Computed values

1. LiAgBiNbO6 in #146: GGA-PBE (remark: doubtful: the cell and its end members may not have kept one structure) ΔH_mix relative to Li2BiNbO6 (R3) and Ag2BiNbO6 (R3) 21.82 meV per atom